Compound & Space group & Theory & V/N [Å³ per atom] \\
\hline
Zr$_{6}$C$_{2}$N & P4$_{2}$/mnm & PET-OMAD-S (machine-learned potential) & 16 \\